Calculated properties

compound	space group	method	result
Y₂IrSi₃	P6₃/mmc	r2SCAN meta-GGA	average Bader charge of Y 1.74 e; average Bader charge of Ir -2.09 e; average Bader charge of Si -0.47 e
Cs₄CuO₂	C2/m	r2SCAN+rVV10	average Bader charge of Cs 0.57 e; average Bader charge of Cu 0.37 e; average Bader charge of O -1.32 e